DFT results

## a-InGaZnO (In:Ga:Zn = 3:1:2), In atom (bonded to 6 O; 3.81 Å from the defect) at an O vacancy (charge +2; the missing O was bonded to 2 In, 1 Ga and 1 Zn; nearest metals In at 1.9 Å, Ga at 2.0 Å, In at 2.6 Å, In at 2.9 Å and Zn at 3.2 Å)
LAK on r²SCAN geometries results
remark: such values missed their lab check, which had only other elements; a learned potential made the glass; includes a lasting rearrangement of the glass; the sign means little, as η is near 1
indium-115 quadrupolar coupling C_Q: 227 MHz

## cubic AlP (F-43m), in tension along [111], other stresses relaxed
r²SCAN results
remark: this method missed its lab check
ideal tensile strength (ITS, first local maximum in true stress): 18.3 GPa
ideal strength to Young's modulus ratio: 0.113